Simulation summary

Q: What does r²SCAN give for a neutral Ag vacancy (site 1 of 2) in Ag3GaAl2 (space group Pmmn) (24-atom cell) (remark: doubtful)?
A: The density of states within about 0.4 eV of the Fermi energy is 0.240 states/eV per atom.

Q: What does r2SCAN+D4 give for neutral antisite selenium on the sulfur sublattice (site 2 of 3) in SSeZn2 (space group P1) (36-atom supercell, referenced to the pure elements) (remark: doubtful: it includes the strain energy of another functional's geometry)?
A: The ΔEf is 0.34 eV.

Q: What does r2SCAN+D4 give for a neutral H interstitial in Ga5AlAs2Sb4 (space group Pmm2) (24-atom cell, from the pure elements)?
A: The ΔEf is 1.54 eV.

Q: What does r²SCAN give for MoTaW4 (space group P-3m1)?
A: The volume is 16.1 Å³/atom.

Q: What does MACE-MPA-0 (machine-learned potential) give for the AsCaCu(110) surface (space group I41md) (slab thickness = 7.2 Å)?
A: The surface formation energy is 0.80 J/m^2.

Task: estimate the r2SCAN+D3(BJ)-ATM result for O4ScVZn (space group Imma).
Answer: spin polarization P close to the Fermi level 99.99 % and maximum site-projected spin moment 1.618 Bohr magnetons

Q: What does LDA give for a neutral vacancy on the cadmium sublattice in CdS2TeZn2 (space group P3m1) (24-atom supercell, referenced to the pure elements) (remark: doubtful: it includes the strain energy of another functional's geometry)?
A: The ΔEf is 2.99 eV.

Task: estimate the rev-vdW-DF2 result for the MoNbW3(010) surface (space group Fmm2) (slab thickness = 4.5 Å).
Answer: density of states within about 0.2 eV of the Fermi energy 1.009 states/eV per atom